Computed values

When pristine m-ZrO2(-111) after substitution of S for 3.0 O/nm² (1.33 nm² slab cell) is calculated with r2SCAN+rVV10 (remark: from a provisional projection), the mean S-Zr ICOHP (added S bonded to 3 Zr) is -3.51 eV and the mean S-Zr bond order ICOBI (added S bonded to 3 Zr) is 0.65.